According to HSE06, an O vacancy near the a-Al₂O₃/ZnO(112̄0) interface (distance to interface 2 = 2.3 Å, in a-Al₂O₃, Al coordination number 3) (remark: one site in one model; a nearby site is lower; a lower state of another sort isn't counted; not converged with the cell's size; a lower structure may be missing; this method missed its lab check; includes rebonding) has a vertical level above valence band of ZnO (charge +1 to +2) of 0.15 eV, a relaxation energy after the vertical transition (charge +1 to +2) of 1.68 eV and a mass-weighted displacement ΔQ between the charge states (+2/+1) of 17.2 amu^½ Å.